Cd4Zn2Se5Te (P3m1) by Stillinger-Weber (force field) -> bulk modulus 57 GPa
AuCuSb (gold copper antimonide) (No. 216) by hybrid DFT (HSE06) -> bulk modulus 89 GPa
Pt5Cu (P-62m) by PET-OMat-S (machine-learned potential) -> bulk modulus 219 GPa
SnZn3Se2Te2 (No. 38) by DFT-PBEsol -> bulk modulus 46 GPa
CsLiHgSe2 (cesium lithium mercury selenide) (No. 119) by PET-OMat-S+D3(BJ) (machine-learned potential) -> bulk modulus 24 GPa
MoPdNi4 intermetallic (No. 216) by EAM (force field) -> bulk modulus 161 GPa
TiNb4 (R-3m) by MACE-MPA-0 (machine-learned potential) -> bulk modulus 142 GPa
Hg5SSe4 (R3m) by PET-OMAD-S (machine-learned potential) -> bulk modulus 51 GPa
PtTa2S4Se2 (No. 12) by rVV10 -> bulk modulus 46 GPa
NbCo4Al5 intermetallic (No. 123) by MACE-MPA-0 (machine-learned potential) -> bulk modulus 187 GPa
Y2CoGe (yttrium cobalt germanide) (No. 38) by DFT-PBEsol -> bulk modulus 86 GPa
YLu3Sb2Se2 (No. 8) by DFT-PBEsol -> bulk modulus 77 GPa
InAlTe3 (indium aluminum telluride) (No. 36) by DFT (LDA) -> bulk modulus 30 GPa
Ca2GeTe3 (No. 164) by DFT-PBEsol -> bulk modulus 45 GPa
La3ZnSn2 intermetallic (No. 123) by DFT-PBEsol -> bulk modulus 54 GPa
GaPO4 (No. 82) by PET-OMAD-S (machine-learned potential) -> bulk modulus 24 GPa
Pb2TiSiO6 (P4/mmm) by DFT-PBEsol -> bulk modulus 197 GPa
GaAl2Sb3 (gallium aluminum antimonide) (No. 44) by DFT (r2SCAN) -> bulk modulus 55 GPa
MoWFe8 (Cmmm) by DFT-PBEsol (remark: doubtful: it relaxed to a cell whose proportions differ from the given one's by over 8%) -> bulk modulus 234 GPa
WNi2 (Cmcm) by SevenNet-0 (machine-learned potential) -> bulk modulus 257 GPa
Ta3Pd (Pm-3n) by DFT-PBEsol -> bulk modulus 225 GPa
C4Nb5Mo3 (No. 8) by DFT-PBEsol -> bulk modulus 249 GPa
Ra2HgSeO6 (No. 225) by DFT-PBEsol -> bulk modulus 111 GPa
ordered In0.5Ga0.5AsO4 (No. 5) by MACE-MPA-0 (machine-learned potential) -> bulk modulus 16 GPa